Simulation summary

Formula & Space group & Case & Functional & Remark & Result & experimental value \\
\hline
trigonal LaSc2NO2 & No. 164 & - & HISS & - & cell volume per atom 13 Å^3/atom & - \\
ScMgPd6 & P4/mmm & - & HSE06 & - & density of states N(E) averaged over approximately E_F ± 0.2 eV 0.616 states/eV per atom & - \\
Al4Se3S3 & Cm & +1% uniaxial strain along [001], other dimensions held & r2SCAN+D3(BJ) & - & wavenumber of the lowest-lying optical phonon at the Brillouin zone centre (negative if imaginary) 55.06 cm^-1 & - \\
Rb4AuICl2 & P2/m & - & r²SCAN & - & harmonic mean of the directional hole effective masses 2.075 m_e & - \\
rhombohedral GaAlNAs & No. 160 & - & PBEsol & - & cell volume per atom 16 Å^3/atom & - \\
monoclinic MgPb3Sn2Te6 & No. 12 & - & HSE06 & - & calculated bandgap energy 0.9 eV & - \\
rock-salt CsF & - & - & r²SCAN & - & polycrystalline longitudinal elastic wave velocity v_l 2.961 km/s; transverse elastic wave velocity in the polycrystal 1.529 km/s; θ_D from elastic constants 169.5 K & Debye temperature = 245 K (from measurements near half the Debye temperature) \\
monoclinic BeZn3At8 & No. 5 & - & r2SCAN+D3(BJ) & - & avg. distance from Be to its 4 NNs 2.543 angstrom; avg. distance from Zn to its 4 NNs 2.716 angstrom & - \\
monoclinic FrAg3S2 & No. 12 & - & r²SCAN & - & cell volume per atom 32 Å^3/atom & - \\
TiRhCoZn & F-43m & at 20 GPa & PBEsol & - & density of states N(E) averaged over approximately E_F ± 0.2 eV 0.163 states/eV per atom; mean Fermi speed 4.157 10⁵ m/s & - \\
cubic V6PdSi & No. 200 & - & r²SCAN & - & ΔH_f -0.3 eV per atom & - \\
tetragonal Ca2La4Sn2AsN & No. 139 & - & HSE06 & - & cell volume per atom 30 Å^3/atom & - \\
rhombohedral Pt3Cu2 & No. 166 & - & PET-OMat-S (machine-learned potential) & - & B_0 201 GPa & - \\
orthorhombic Fr3CsPt2H4 & No. 38 & +1.5% biaxial strain in the (100) plane & r2SCAN+SOC & - & calculated minimum direct band gap 1.300 eV & - \\
hexagonal Sc4SnB2Se & No. 187 & - & PBEsol & without LO-TO splitting & ω_max(Γ) 549 cm^-1 & - \\
triclinic ZnCd2Al2Se6 & No. 1 & - & PBEsol & without LO-TO splitting & ω_max(Γ) 351 cm^-1 & - \\